Simulation summary

According to LAK on r2SCAN geometries, an O atom (bonded to 1 In and 2 Ga; 3.39 Å from the defect) at an O vacancy (charge +2; the missing O was bonded to 1 In and 3 Ga; nearest metals Ga at 1.8 Å, Ga at 2.3 Å, In at 2.8 Å, Ga at 3.2 Å and Ga at 3.5 Å) in amorphous In-Ga oxide (In:Ga = 1:2) (remark: such values missed their lab check; a learned potential made the glass) has an oxygen-17 quadrupolar coupling C_Q of 6.18 MHz.